## GePRb in R3m
LDA results
energy of formation: -0.3 eV/atom

## BiInPd₃Sn in R3
PBEsol results
volume: 20 Å³/atom

## ClCsIK in R3m
r2SCAN results
lattice constant a: 4.932 Å
lattice constant c: 24.77 Å
density: 3.191 g/cm³
mean distance to the nearest neighbour: 3.395 Å
mean distance from Cl to its 6 nearest neighbours: 3.390 Å

## Co2AsPO8 in P-1
rVV10 results
remark: doubtful
hole mass (harmonic mean over directions): 4.417 m_e